Within r2SCAN meta-GGA, CdZn2TeIBr3 (Imm2) is found to have an energy of formation of -0.83 eV/atom.